Calculations on a HfSSe (Se-Hf-S from the bottom) on GaSe bilayer with the GaSe layer on AbbA and the HfSSe layer on BaC sites (sites labeled bottom to top, uppercase for anions and lowercase for cations, strained to the same lattice parameter) with optB86b-vdW (remark: not checked against measurements; sensitive to the choice of valence shells) yield an interlayer distance between facing atomic planes of 3.225 Å.
With HSE06, we obtain for Zn on Ga's site with added H near the interface of Si3N4 on the polar faces of GaN (3.5 Å inside GaN from interface 1, Si3N4/GaN on the (0001) Ga face) (remark: one site in one model; its depth differs with its charge; not checked against measurements) a passivation reaction energy Er (products minus reactants) using H2 molecules as the reference, with the Fermi level halfway between the GaN band edges of -1.43 eV.
With RPBE//rev-vdW-DF2, we obtain for the reaction CC(O)CC(CF2)O* → CCCC(CF2)O* + O* on Al/Cu-terminated η2-CuAl(001) (axes b < c < a) (remark: the surface itself rearranges) an Ea from the adsorbed reactant of 1.19 eV.
With HSE06 on r2SCAN geometries, we obtain for the O atom (of those within 4 Å) whose 1s level changes most at an O vacancy holding two H (charge 0) in amorphous In-Ga-Zn oxide (In:Ga:Zn = 10:1:1) (remark: such values missed their lab check; a learned potential made the glass; some sites include a lasting rearrangement of the glass) a site-averaged magnitude of C_Q for ¹⁷O (7 sites) of 3.42 MHz, a min abs(C_Q) of ¹⁷O over 7 sites of 1.90 MHz, a maximum magnitude of the ¹⁷O quadrupolar coupling constant C_Q over 7 sites of 6.52 MHz and a ¹⁷O NQCC (C_Q) magnitude scatter (1σ, N = 7 sites) of 1.79 MHz.
Calculations on a freestanding 2H-phase WSe2 monolayer with one Se atom replaced by P under 2% in-plane biaxial compression with rev-vdW-DF2 (remark: depends on the cell's size; a carrier spreads over the cell; such values missed their lab check) yield a (0/-1) CTL above the VBM of 0.43 eV, a (0/-1) CTL below the CBM of 1.12 eV and a position of the 0/-1 defect transition level relative to E_vac of -4.81 eV.
With r2SCAN+rVV10, we obtain for the reaction CH3* + H* → CH4(g) (recombinative desorption) at two neighbouring top atoms (N-CH3 and N-H) on otherwise hydrogen-covered InN(000-1) surface (0.75 ML H coverage, 1.30 nm² surface cell) (remark: this method missed its lab check on barriers; a higher saddle may lie on the way; a spin crossing wasn't calculated; its electronic state is in doubt; the saddle covers only part of the step) an energy barrier of 3.76 eV and a reverse activation energy from the adsorbed products of 0.35 eV.
With a mean-field microkinetic model on rev-vdW-DF2 (worse than guessing on published processes), we obtain for thermal TiSi2 ALD on Si-terminated C49-TiSi2(021) (a < c < b) using TiI4/SiH3CH3 cycles (doses: 10 Pa for 2 s then 100 Pa for 10 s, with 5 s purges) (remark: this model missed its lab check; saturation is unsure, as dense layers rebuild the surface; no growth of TiSi2, with solid TiC favoured; that may be false, as this functional puts deposition too far uphill) a net Si gain per ALD cycle at a substrate temperature of 100 °C of 0.00 atoms/nm², a net Ti gain per ALD cycle at a substrate temperature of 100 °C of 0.00 atoms/nm², a net Si gain per ALD cycle at a substrate temperature of 200 °C of 0.0084 atoms/nm² and a net Ti gain per ALD cycle at a substrate temperature of 200 °C of 0.00 atoms/nm².
Calculations on the second intermediate in the aqueous cleavage of the Si-Si bond of SiH(NH2)2-SiH3 (a cluster model of silicon-rich nitride) by F⁻ (3 further explicit waters, etchant at 1 mol/L, associative path; at this point: with the bond broken and a new group on the center) with B3LYP-D4/C-PCM yield a Si-Si bond distance (bond to the leaving group) of 5.005 Å, a d(Si–F) of the new bond of 1.634 Å and a new bond–leaving group bond angle of 131 deg.
With r2SCAN on r2SCAN+rVV10 geometries, we obtain for the reaction Si-O + CH3OH → Si-OCH3 + H-O of one molecule with one Si-O bond in porous OSG (SiCOH) network of composition Si27C18O45H54 with three Si atoms for every two methyl groups (at the bond giving the lowest saddle point located) (remark: barely checked against measurements; the glass is a bond-switching model; probably about 0.2 eV too low, to judge by coupled cluster on molecules) an activation energy relative to the molecule's lowest-energy state next to the bond of 1.10 eV.
With transition-state theory on HSE06-D3(BJ)//r2SCAN+rVV10, we obtain for the etch step CH2F2(g) → CH2F (on 1 As) + F (on 1 In) (CH2F2 breaking its C-F bond) on clean InAs(110) (cell area 1.57 nm²) (remark: not checked against measurements) a log₁₀ of the barrier-crossing rate (s⁻¹ per free site) from the gas phase at 25 °C and 1 Torr of -11.7, a log₁₀ of the barrier-crossing rate (s⁻¹ per free site) from the gas phase at 250 °C and 1 Torr of -5.9, a log₁₀ of the barrier-crossing rate (s⁻¹ per free site) from the gas phase at 600 °C and 1 Torr of -2.6, a log10(k/s⁻¹) for barrier crossing from the adsorbed state at 25 °C of -6.1, a log10(k/s⁻¹) for barrier crossing from the adsorbed state at 250 °C of 1.6 and a log10(k/s⁻¹) for barrier crossing from the adsorbed state at 600 °C of 5.8.
Calculations on a defect pair of a substitutional carbon impurity at the aluminum site and a substitutional silicon impurity at the aluminum site in alpha-Al2O3 (#167) (lowest formation energy configuration for each q) with HSE06 (remark: not checked against measurements) yield a minimum principal component of the elastic dipole tensor, charge state +2, Fermi level at the valence band maximum (positive for expansion) of -12.6 eV, a middle eigenvalue of the elastic dipole tensor, charge state +2, EF at the valence band maximum (positive for lattice expansion) of -12.6 eV and a highest principal component of the elastic dipole tensor, P_max (charge state +2, Fermi level at the valence band maximum, positive for expansion of the host) of 17.1 eV.
Calculations on TiAl (P4/mmm) (L10 structure, in shear on (001) along [110], other stresses relaxed) with PBEsol (remark: the same calculation in r2SCAN missed its lab check; in r2SCAN an instability sets in before the peak) yield an ideal shear strength (first maximum of the true stress) of 16.8 GPa.
Calculations on the reaction Si2H6* → SiH3SiH2* + H* on Ni/Si-terminated NiSi(111) precovered with 6.9 Cl per nm² (1.16 nm² cell) with harmonic transition-state theory on r2SCAN+rVV10//rev-vdW-DF2 (remark: the same calculation in rev-vdW-DF2 missed its lab check on clean surfaces' barriers; the layer rearranges into a higher form than its reference, and a lower one may exist; the surface itself rearranges) yield a log10 of the reverse rate constant in s⁻¹ at 300 °C, per site at unit coverages of 9.8.
Calculations on perovskite SrHfO3 with 4 Hf replaced by Sn in a supercell of 8 formula units (single quasirandom supercell with P-1 symmetry at zero stress) with LDA (remark: not checked against measurements) yield a computed band gap of 3.48 eV.
With r2SCAN, we obtain for an H atom (neighbours In at 1.78 Å (which has 5 O), In at 2.27 Å (5 O); nearest O at 2.46 and 2.52 Å) at interstitial H (charge -1; as H on metal; nearest metals In at 1.8 Å, In at 2.3 Å, In at 2.5 Å, In at 3.1 Å and In at 3.1 Å) in amorphous In-Zn-O with In:Zn = 5:1 (remark: such values missed their lab check, which had only other elements; a learned potential made the glass; usually not the lowest form at this charge; includes a lasting rearrangement of the glass) a NQCC C_Q for ²H of 0.052 MHz and an EFG asymmetry parameter η of 0.31.
With r2SCAN, we obtain for interstitial Ni atom at the As-type core of the Frank partial of vacancy character in cubic GaAs (#216) (1/3⟨111⟩ partial dislocation, line along ⟨110⟩, fault in the (111) plane, core configuration of lowest energy found, periodic images of the defect 16.0 Å apart along the line) (remark: this method missed its lab check in Si; the clean core has a lower form, which was corrected for) a dislocation binding energy of the defect with charge 0, positive if attractive of 1.11 eV.
With ωB97M-V/C-PCM//B3LYP-D4, we obtain for the wet chemical oxidation of the Al-N bond in AlN (cluster model Al(OH)2(H2O)-NH2) by aqueous Br2 (extra explicit H2O: 3, etchant: 1 mol/L, reaction type: multistep oxidation) (remark: this method missed its lab check; no saddle was found, so a constrained structure stands in for it; includes the metal's uptake of water; the metal may hold too few waters) a Gibbs free energy of TS2 (Br–Br bond cleavage) relative to the separated reactants at 25 °C of 15.7 kJ/mol.
Calculations on a loss peak (mostly the S-H stretch of weakly hydrogen-bonded SH2 bonded to Zn; the lower in wavenumber of 2 such) in the infrared difference spectrum (after less before, reacting groups only, field normal to the surface, 20 cm-1 line width) of the step S-H* + SiMe3(NMe2) → S-SiMe3* + HNMe2 on one-third dissociated H2S monolayer on zinc-blende ZnS(110) (one molecule per surface Zn, fragments SH and H) (1.2 nm² surface cell) with r2SCAN+rVV10 (remark: the product may have lower forms) yield a harmonic frequency of 2397 1/cm.
Calculations on interstitial boron just below the copper (110) surface (B: 1.8 at./nm², strongest-binding site 2.15–4.3 Å deep) with rev-vdW-DF2 (remark: this method missed its lab check on pure metals) yield an incorporation energy of B with μ_B = E(BH3) − 3/2 E(H2) (gas-phase molecules, negative when exothermic) of 0.61 eV and an energy relative to adsorbed B of 0.52 eV.
Calculations on the etch reaction 1/2 Cu2O(s) + HCl(g) + 2 NH3(g) → CuCl(NH3)2(g) + 0.5 H2O(g) of bulk solid phase of Cu2O (Pn-3m) with RPBE//r2SCAN+rVV10 (remark: only r2SCAN+rVV10 has a lab check's verdict) yield an energy change of the overall reaction per etched atom of -0.69 eV.
With r2SCAN, we obtain for an O atom (bonded to 3 In and 1 Ga; 3.62 Å from the defect) at interstitial H (charge -1; as a hydroxyl; nearest metals In at 2.5 Å, In at 2.5 Å, In at 2.6 Å, In at 2.8 Å and In at 3.2 Å) in amorphous In-Ga-O with In:Ga = 3:1 (remark: not checked against measurements; a learned potential made the glass; metals trap two of the electrons, and in HSE06 such forms are almost never as stable as charge +1; includes a lasting rearrangement of the glass; without the cell's charged background, about 0.2 eV higher per unit of positive charge; with the core hole its sign may differ) an initial-state ΔBE(O 1s) vs. the O mean in the defect-free film of 0.07 eV and an initial-state contribution to the O 1s binding energy shift, referenced to the same atom with no defect present of 0.07 eV.
With r2SCAN, we obtain for cubic CdSe (#216) (tensile axis ∥ [100], all other σij = 0) a small-strain Young's modulus of 24.4 GPa.
Calculations on Pb on Hf's site in monoclinic HfO2 (P21/c) (charge -1, spin 1/2, about C1 symmetry, nucleus: O with 2 Hf at 1.99 to 2.08 Å and 1 Pb at 2.16 Å, 2.16 Å from the atom with the most spin) with PBEsol on HSE06 geometries (remark: this charge is never the stable one) yield a ¹⁷O hyperfine coupling (Axx + Ayy + Azz)/3 of -50.1 MHz, an anisotropic ¹⁷O hyperfine coupling constant b (A∥ = a + 2b) of -15.4 MHz, a CQ(¹⁷O) of -1.85 MHz and a local spin population from Voronoi analysis of 0.098 electrons.
With rev-vdW-DF2, we obtain for HCOOH(ads) → HCOO(ads) + H(ads) on MeCp-covered Ir(111) (1.9 MeCp/nm²) (supercell area of 1.61 nm²) (remark: this method missed its lab check on clean surfaces' barriers; the clean surface's cell may differ in width) a ΔΔE_TS (covered − clean, each vs. gas phase) of -0.11 eV.